First-principles data

When K3Ir2O6 in R-3 is calculated with r2SCAN, the 3p-projected electron count per K site in the occupied bands is 6.0, the potassium 3p band centre (filled states only, valence band top at zero) is -13.45 eV, the 5d-projected electron count per Ir site in the occupied bands is 6.6, the iridium 5d band centre (filled states only, valence band top at zero) is -4.10 eV, the 2p-projected electron count per O site in the occupied bands is 4.9 and the oxygen 2p band centre (filled states only, valence band top at zero) is -3.98 eV.
We ran r2SCAN on RbAg2HfF8 in C2/m and found that its electron effective mass along a direction 17° from [101] is 7.6 mₑ, its m_e* along b is 19 mₑ and its electron effective mass along a direction 16° from [10−1] is 42 mₑ.
We ran r2SCAN on ZnSeO4 in Pmn21 and found that its n-type DOS effective mass is 0.37 mₑ, its effective DOS N_c (T = 300 K) is 5.6e+18 cm^-3, its CB1–CB2 separation is 2.22 eV, its effective mass of holes is 3.6 mₑ, its m*_DOS,h is 7.0 mₑ and its valence band effective density of states N_v at 300 K is 4.6e+20 cm^-3.
We ran r2SCAN on Sr3ScIrO6 in R-3c and found that its abs(C_Q) for Sc is 30.0 MHz, its frequency of the uppermost Sc NQR line is 6.43 MHz, its V_zz at the O nucleus is 7.64 ×10²¹ V/m², its EFG asymmetry (O) is 0.13, its abs(C_Q) for O is 4.73 MHz and its frequency of the uppermost O NQR line is 1.41 MHz.